{"compound": "2H-MoS2", "space_group": "P63/mmc", "system": "neutral Mo vacancy, 24-atom cell, Mo-rich", "method": "PET-OMat-S+D3(BJ) (machine-learned potential)", "ΔEf [eV]": 6.66}
{"compound": "NaCl-type AsLa(001)", "system": "15.3 Å thin film", "method": "GGA-PBEsol", "calculated E_gap [eV]": 0.00}
{"compound": "A15 IrTi₃", "space_group": "Pm3̄n", "system": "substitutional Cd on the Ir site (Cd_Ir), x_Cd = 12.5%", "method": "r²SCAN", "electronic density of states near the Fermi level (within about 0.4 eV) [states/eV per atom]": 1.187}
{"compound": "tetragonal GeO₄Si(110)", "space_group": "I4₁md", "system": "4.3 Å thin film", "method": "r²SCAN+rVV10", "valence band maximum below the vacuum level [eV]": 9.08}
{"compound": "tetragonal Ge₂ScTaTe₂", "space_group": "P4mm", "system": "neutral missing Te atom (V_Te) (5-fold site), 24-atom simulation cell, with respect to the elemental phases", "method": "GGA-PBEsol", "ΔEf [eV]": 2.32}
{"compound": "HfTiO4", "space_group": "P21/m", "system": "(010) surface, 7.7 Å film", "method": "GGA-PBE", "valence band maximum below the vacuum level [eV]": 7.42}
{"compound": "tetragonal O₄SnW", "space_group": "I4₁md", "method": "DFT-LDA", "electronic density of states near the Fermi level (within about 0.4 eV) [states/eV per atom]": 0.497}
{"compound": "In5P4Sb", "space_group": "I-4", "system": "neutral In vacancy (next to 4 P), 30-atom cell", "method": "GGA-PBEsol", "average nearest-neighbor outward relaxation at the defect site [angstrom]": -0.241, "maximum host-atom displacement [angstrom]": 0.243}
{"compound": "Sn3Ge", "space_group": "P3m1", "method": "r²SCAN", "ΔHf [eV atom⁻¹]": 0.06}
{"compound": "trigonal S₃SeSn₂", "space_group": "P3̄m1", "system": "2D slab, 3 ML", "method": "PBE+D3(BJ)", "EA [eV]": 5.24}
{"compound": "delta′-NTi₂", "system": "neutral O interstitial defect (Oᵢ), 30-atom simulation cell", "method": "rSCAN", "electronic density of states near the Fermi level (within about 0.4 eV) [states/eV per atom]": 0.454}
{"compound": "monoclinic Ge₂N₄Si", "space_group": "P2₁/m", "method": "GGA-PBEsol", "volume per atom [A^3/atom]": 11.9}
{"compound": "monoclinic S₃Sb₄Te₃", "space_group": "Cm", "system": "2D slab, 1L nanosheet", "method": "PET-OMAD-S+D3(BJ) (machine-learned potential)", "ΔHf [eV atom⁻¹]": -0.10}
{"compound": "orthorhombic CoFe₃NiPt(010)", "space_group": "Amm2", "system": "7.4 Å thin film", "method": "GGA-PBE", "E_vac − EF [eV]": 4.67}
{"compound": "monoclinic S₃Sb₄Se₃", "space_group": "Pm", "method": "PET-MAD-S 1.6+D3(BJ) (machine-learned potential)", "wavenumber of the lowest-lying optical phonon at the Brillouin zone centre (negative if imaginary) [cm-1]": 22.11}
{"compound": "S₅Sc₄Se", "system": "neutral missing S atom (V_S) (site 3 of 5) in a sheet, 30-atom simulation cell", "method": "DFT-LDA", "remark": "doubtful", "EA [eV]": 5.29}
{"compound": "monoclinic CdMg₂O₄Zn(010)", "space_group": "Cm", "system": "5.1 Å thin film", "method": "WC", "valence band maximum below the vacuum level [eV]": 5.30}
{"compound": "orthorhombic Ca₂GaSb(010)", "space_group": "Amm2", "system": "4.6 Å thin film", "method": "GGA-PBEsol", "surface energy σ [J/m²]": 0.88}
{"compound": "tetragonal C₂VZr(110)", "space_group": "P4/mmm", "system": "6.7 Å thin film", "method": "GGA-PBEsol", "electronic density of states near the Fermi level (within about 0.2 eV) [states/eV per atom]": 0.360}
{"compound": "YPtZn", "space_group": "I4mm", "system": "(110) surface, 9.9 Å film", "method": "revPBE", "E_vac − EF [eV]": 2.83}
{"compound": "MoSi₄W", "system": "(100) slab, film thickness ca. 8 Å, Miller indices {001} in the underlying tetragonal lattice, Al substitution at the outermost Si positions", "method": "GGA-PBE", "mean nearest-neighbour distance [angstrom]": 2.605, "thickness t measured between outermost atomic centres [angstrom]": 6.617, "nearest-neighbor distance between a substituted site and the rest of the film [angstrom]": 2.632}
{"compound": "OSn", "system": "2D slab", "method": "GGA-PBEsol", "valence band maximum below the vacuum level [eV]": 5.45}
{"compound": "Nb4C4N", "space_group": "Cm", "method": "PET-OMat-S (machine-learned potential)", "bulk modulus K [GPa]": 226}
{"compound": "Hf3Ta3BC5", "space_group": "P1", "system": "N substituting for C (site 1 of 5), 1 in 15", "method": "r²SCAN", "electronic density of states near the Fermi level (within about 0.4 eV) [states/eV per atom]": 0.247}
{"compound": "orthorhombic CHf₃N₂", "space_group": "Immm", "method": "PET-OMat-S (machine-learned potential)", "volume per atom [A^3/atom]": 12.0}
{"compound": "ferroelectric LiO₃Ta", "space_group": "R3c", "method": "GGA-PBEsol", "elastic stiffness constant C44 [GPa]": 92.41, "Poisson's ratio (Hill)": 0.219, "longitudinal acoustic velocity (polycrystalline average) [km/s]": 5.750, "speed of sound (shear waves, polycrystal) [km/s]": 3.449, "Debye temperature ΘD from the average sound velocity [K]": 518.8, "measured": "C44 96 GPa, Poisson's ratio 0.207 (trigonal, 298 K, Hill average of measured adiabatic single-crystal elastic constants), longitudinal speed of sound 6.16 km/s, transverse speed of sound 3.514 km/s (trigonal, 298 K, Hill average of measured adiabatic single-crystal elastic constants), Debye temperature 452 K (diffraction, tantalum-rich crystal, X-ray Debye-Waller factor)"}
{"compound": "rhombohedral C₂N₂Ti₃V", "space_group": "R3m", "system": "substitutional S on the C site (S_C) (next to 3 Ti and 3 V), x_S = 25%", "method": "GGA-PBEsol", "unit cell dimension a [angstrom]": 3.007, "lattice parameter c [angstrom]": 30.31, "average distance from the dopant site to its 6 nearest neighbors [angstrom]": 2.492, "atomic volume change ΔΩ/Ω0 [%]": 6.086}
{"compound": "hexagonal Br₂ITl₃(112̄0)", "space_group": "P6̄m2", "system": "4.5 Å thin film", "method": "r²SCAN", "remark": "doubtful: it includes the strain energy of another functional's geometry", "surface energy σ [J/m²]": 0.12}
{"compound": "GaInN₂", "system": "(010) slab, approximately 12 Å thick, indexed in the unit cell of the ordered structure", "method": "rSCAN", "valence band maximum below the vacuum level [eV]": 5.36}
{"compound": "perovskite F₃KNi", "method": "r²SCAN", "max. atomic spin moment ms [μ_B]": 1.681, "measured": "ordered moment 2.2 μB (perovskite, for Ni)"}
{"compound": "tetragonal Ba₂HfO₆Ru", "space_group": "P4/mmm", "system": "substitutional F on the O site (F_O) (next to 2 Ru), x_F = 8.33%", "method": "GGA-PBEsol", "remark": "not the ground state", "electronic density of states near the Fermi level (within about 0.4 eV) [states/eV per atom]": 0.310}
{"compound": "1T-Se₂Ti", "system": "neutral missing Se atom (V_Se), supercell size: 27 atoms, chemical potential limit: Se-rich", "method": "MACE-MPA-0 (machine-learned potential)", "remark": "doubtful: it includes the strain energy of another functional's geometry", "ΔEf [eV]": 1.51}